Calculations on a Ga atom (bonded to 4 O; 3.40 Å from the defect) at interstitial H (charge +1; as a hydroxyl; nearest metals In at 2.7 Å, In at 2.8 Å, In at 2.9 Å, In at 2.9 Å and In at 3.0 Å) in amorphous In-Ga-Zn oxide (In:Ga:Zn = 2:3:1) with DFT-r2SCAN (remark: such values missed their lab check; a learned potential made the glass) yield a C_Q(⁷¹Ga) of -16.4 MHz and a η (EFG) of 0.76.
With TASK, we obtain for V_O near the SiO2/GaN interface on the polar faces of GaN (interface 2 between GaN (N face, (000-1)) and amorphous SiO2, 1.4 Å into the SiO2, 2 Si nearest neighbours) (remark: one site in one model; includes a wider rearrangement of the stack; not converged with the cell's size; the same calculation in HSE06 missed its lab check) a Hubbard U of the defect level, U_eff, with q = +1 as the middle charge state of -2.64 eV.